## amorphous In-Zn oxide (In:Zn = 1:2), O vacancy holding one H (charge +1)
r2SCAN results
remark: not checked against measurements; a learned potential made the glass; with the core hole its sign may differ; some sites include a lasting rearrangement of the glass
scatter (1σ) of the initial-state O 1s binding-energy shift among 21 sites, each averaged over the O within 4 Å of the defect, relative to the same atoms without it: 0.09 eV